Q: What does DFT-r2SCAN give for La1 N3 O3 Sr1 Ta2 (P1, #1)?
A: The single-crystal elastic constant C24 is -2.3 GPa, the single-crystal elastic constant C25 is -1.4 GPa, the single-crystal elastic constant C26 is -17.2 GPa, the single-crystal elastic constant C34 is -2.5 GPa, the single-crystal elastic constant C35 is -3.1 GPa and the single-crystal elastic constant C36 is 13.7 GPa.

Task: estimate the r2SCAN+rVV10 shifted to the HSE06 gap result for SrCuCmSe3 (Cmcm).
Answer: n_a(589 nm) 2.90, b-axis refractive index at 589 nm 2.80 and index of refraction along c at a wavelength of 589 nm 2.92

Q: What does DFT-r2SCAN give for AuZnGa4 (P222)?
A: The imaginary part of the interband dielectric function at 3 eV is 11 and the imaginary part of the interband dielectric function at 5 eV is 3.0.

Q: What does DFT-r2SCAN give for ScIr3Si7 (R-3c)?
A: The bulk modulus B_0 is 195 GPa.

Task: estimate the DFT-r2SCAN result for Au4 Mg2 Pd3 (C2/m, #12).
Answer: Pd 4d PDOS per atom integrated over occupied states 9.5, normalized first moment of the occupied Pd 4d projected density of states about E_F -2.55 eV, Au 5d PDOS per atom integrated over occupied states 9.8 and normalized first moment of the occupied Au 5d projected density of states about E_F -4.56 eV

Q: What does r2SCAN+rVV10 give for Ba1 Cu1 La1 Se3 (Pnma, #62)?
A: The average Bader volume of Ba is 27.1 Å³, the average Bader volume of La is 21.5 Å³, the average Bader volume of Cu is 15.3 Å³ and the average Bader volume of Se is 33.8 Å³.

Q: What does DFT-r2SCAN give for L10 NiCu?
A: The saturation magnetic polarisation J_s is 0.19 T and the spin polarization at E_F is -57 %.

Task: estimate the DFT-r2SCAN result for Ge3 La3 Pd2 (Cmcm, #63).
Answer: ħω_p 2.05 eV, rms electron group velocity at E_F 3.08 ×10⁵ m/s, electrical resistivity times electron MFP 38.7 ×10⁻¹⁶ Ω m², minimum plasma frequency 1.19 eV, maximum plasma frequency 2.73 eV and ρλ product along the best axis 24.4 ×10⁻¹⁶ Ω m²

Q: What does DFT-HSE06 give for SrLaScO4 (Cmc21)?
A: The calculated energy band gap is 5.40 eV.

Q: What does DFT-r2SCAN give for Ag1 B1 Pt3 (P-6m2, #187)?
A: The PDOS(E_F) of platinum 5d orbitals per eV per atom of Pt is 0.35, the PDOS(E_F) of silver 4d orbitals per eV per atom of Ag is 0.050 and the PDOS(E_F) of boron 2p orbitals per eV per atom of B is 0.14.

Task: estimate the DFT-r2SCAN result for Fe14 Mn1 Si1 (Cmmm, #65).
Answer: ΔH_f -0.03 eV atom⁻¹

Q: What does r2SCAN shifted to the HSE06 gap give for Am1 C1 Cl1 N2 (P2_1/m, #11)?
A: The refractive index at 589 nm at 4° to the c axis is 2.53, the b-axis refractive index at 589 nm is 2.69 and the refractive index at 589 nm nearly parallel to a* is 3.27.

Task: estimate the DFT-r2SCAN result for As6 Ni1 Ru1 (C2/m, #12).
Answer: absolute value of the nuclear quadrupole coupling constant of ruthenium 21.3 MHz and maximum ruthenium nuclear quadrupole resonance (NQR) frequency 6.26 MHz

Q: What does DFT-r2SCAN give for CoPt12In3 (P4/mmm)?
A: The nearest-neighbour bond length d(Co–Pt) is 2.72 Å, the shortest Pt–Pt distance is 2.72 Å and the nearest-neighbour bond length d(Pt–In) is 2.81 Å.

Task: estimate the DFT-r2SCAN result for TiNbSi2Sb2 (P4mm).
Answer: shear elastic modulus 103 GPa, Young's modulus 243 GPa, Poisson's ratio 0.18, crystallographic density D_x 6.74 g cm⁻³, hydrostatic bulk modulus 129 GPa and A_U 0.16

Task: estimate the DFT-r2SCAN result for Hf8 Ru1 Te6 (Pmmn, #59).
Answer: density of states at the Fermi level 0.45 per eV per atom

Q: What does DFT-r2SCAN give for Mg5PtAu4 (P4/mmm)?
A: The reflectance at 450 nm is 82 %, the reflectance at 550 nm is 84 %, the reflectance at 633 nm is 85 % and the reflectance at 650 nm is 85 %.

Q: What does r2SCAN+U give for Mn1 O6 Ru1 Zn1 (P4_2nm, #102)?
A: The average volume per atom is 10.1 Å3/atom.

Q: What does GW (G0W0 from r2SCAN) give for Br2 O6 Sr1 (Cc, #9)?
A: The calculated energy band gap is 7.60 eV.

Task: estimate the DFT-r2SCAN result for Na8P8O24·6H2O (P-1, #2).
Answer: electron effective mass for density of states calculations 0.60 mₑ, N_C (300 K) 1.2e+19 cm^-3, energy offset of the second conduction band from the first 1.20 eV, hole effective mass m_h* 16 mₑ, valence-band density-of-states effective mass 9.3 mₑ and effective valence band density of states (300 K) 7.1e+20 cm^-3

Task: estimate the r2SCAN+rVV10 result for Mg1 Xe2 (P4/nmm, #129).
Answer: CIELAB lightness 80, CIELAB a* -4, CIELAB b* 13 and C* value in CIELAB color space 13

Task: estimate the DFT-r2SCAN result for Au1 Pt3 Sc4 (R-3m, #166).
Answer: CIELAB lightness 73, CIELAB a* 4, CIELAB b* 36 and C* value in CIELAB color space 36

Q: What does DFT-r2SCAN give for Ba3 Co1 N2 O1 (P4/mmm, #123)?
A: The average volume per atom is 21.8 Å3/atom.

Task: estimate the DFT-r2SCAN result for Ca2 Mg1 N1 Sb1 (P4/mmm, #123).
Answer: density of states at the Fermi level 0.007 per eV per atom